Compound, Space group, System, Method, Remark, Result
Cd₃SeS₂, "Imm2, No. 44", -, DD-r2SCANH with spin-orbit coupling, -, DD-r²SCANH Eg(min. direct) − Eg(fundamental) 0.00 eV
La3InS6, R-3, -, r2SCAN+rVV10, -, "lattice thermal conductivity κa at 300 K from r2SCAN BTE calculations 2.72 W/m-K; b-axis κl at T = 300 K obtained by solving the BTE with the r²SCAN functional 2.72 W/m-K; c-axis κ_lat at 300 K from first-principles Boltzmann transport (r²SCAN) 1.87 W/m-K; phonon mean free path at which the normalized cumulative κL reaches 0.5 (BTE with r2SCAN, T = 300 K) 49.3 nm; average LTC at 300 K excluding isotope scattering, from r2SCAN Boltzmann transport calculations 2.44 W/m-K; four-phonon scattering fraction for heat-carrying modes at 300 K from the Boltzmann transport equation with r2SCAN 5.4 %"
CrPtSbO₆, "P4₂nm, No. 102", -, r2SCAN+U, -, calculated EP at the smallest direct gap 0.00 eV; calculated absorption onset relative to the band gap 0.56 eV; birefringence Δn at 589 nm 0.237; optical constant n at 589 nm 2.68
Be₃ZnSe₄, "P4̄3m, No. 215", -, r2SCAN+rVV10, -, heat of formation -0.89 eV/atom
ordered In₀.₅Al₀.₅Sb, "R3m, No. 160", -, HSE06, -, V/N 32.1 Å³ per atom
Zr3TiN4, Cmmm, spin-orbit: if heavy, r2SCAN, -, "line resistivity at 8 nm linewidth and 300 K (square cross-section, r2SCAN with any spin-orbit coupling correction) 25.3 μΩ-cm"
BaMn₂O₉P₂, "C2, No. 5", -, "r2SCAN, with a whole hole", -, absorption cross-section at the first O K-edge peak with a full core hole 0.121 Mb; energy of the first absorption maximum at the oxygen K edge in the full-core-hole (FCH) approximation 529.1 eV; O K-edge energy at the first inflection point (full core hole) 528.5 eV; energy of the strongest O K-edge peak (full core hole) 537.2 eV
RhGdTe, "Pnma, No. 62", -, r2SCAN, the magnetic order is undecided, magnetic moment 2.34 μ_B/atom
AlGaZnO₄, "Imma, No. 74", -, "derived from AMSET without the carriers' screening of phonons (r2SCAN's bands fitted to HSE06's, with spin-orbit coupling), and from the phonons' Boltzmann equation (r2SCAN)", -, maximum n-type thermoelectric figure of merit at 600 K (κL scaled from 300 K) 0.0095
ordered Ga₀.₁₂₅Al₀.₈₇₅N, "Cm, No. 8", -, r2SCAN, -, magnetic moment 0.00 μ_B/atom
K2HgO2, I4/mmm, -, HSE06, -, calculated lowest direct bandgap 3.76 eV; calculated Eg (with SOC) 3.43 eV; theoretical density 4.73 g/cm^3; E_compound − E_competing phases -212 meV atom⁻¹
CuZn2AlTe4, I-42m, -, "full matrix elements in PBEsol, on HSE06's bands", -, mobility of electrons from a full-matrix-element calculation 1300 cm2/V·s
BaGa2SiSe6, P1, (100) surface, r2SCAN, may be polar, surface formation energy 0.48 J/m2
Au₁₃Ba, "Fm3̄c, No. 226", element: Ba, "a learned potential, harmonic, on a structure that the potential relaxed and DFT didn't", -, "MLIP-predicted lowest ω_opt(Γ) (< 0 if imaginary) 41 1/cm; highest zone-centre mode wavenumber from an ML force field neglecting LO/TO splitting 169 1/cm; lowest cell-doubling zone-boundary phonon frequency (MLIP, imaginary modes shown as negative) 24 1/cm; most negative phonon frequency (MLIP, 0 if no imaginary modes) 0 1/cm; maximum phonon frequency (machine-learning potential) 170 1/cm; MLIP-predicted mean phonon wavenumber 92 1/cm"
RuCo₂Sc₆, "Immm, No. 71", -, r2SCAN, -, V/N 18.8 Å³ per atom
Heusler SnNiRh₂, -, -, r2SCAN, -, theoretical density 11.00 g/cm^3; cohesive energy of the solid 4.97 eV/atom
CaSb₄Te₇, "P3̄m1, No. 164", start: r²SCAN, G0W0@r2SCAN, -, smallest direct energy gap from single-shot GW with r²SCAN orbitals and eigenvalues 0.65 eV; smallest vertical gap minus band gap by single-shot GW on r2SCAN orbitals 0.00 eV
La2SI2, R-3m, -, r2SCAN, -, ΔR between polarizations at 633 nm 27 points
Sc2N, Fd-3m, spin-orbit: if heavy, isotropic Eliashberg theory in r2SCAN, -, superconducting critical temperature Tc from the isotropic Eliashberg equations 0.2 K
Li4Cu2Ag3, P-1, -, r2SCAN, -, modulus of rigidity 20 GPa; tensile modulus 54 GPa
Sn₂CdMgP₄, "I4̄, No. 82", -, G0W0@r2SCAN (with r2SCAN's spin-orbit coupling added), -, calculated spin-orbit-corrected G0W0 minimum direct gap 1.72 eV; calculated difference between the direct and fundamental band gaps (G0W0+SOC) 0.00 eV
ordered Bi₂Te₁.₅Se₁.₅, "R3m, No. 160", "temperature: 600, bands: hse06", "Boltzmann transport with scattering in proportion to the density of states (r2SCAN's bands fitted to HSE06's, with spin-orbit coupling)", -, "S (undoped, T = 600 K, τ⁻¹ ∝ DOS) -53 μV K⁻¹"
Zn₃Ba₂As₂O₂, "I4/mmm, No. 139", -, r2SCAN, -, theoretical density 6.27 g/cm^3; E_compound − E_competing phases 6 meV atom⁻¹; cohesive energy of the solid 3.68 eV/atom
Ti₂In₂O₇, "C2/m, No. 12", -, r2SCANh, -, V/N 13.6 Å³ per atom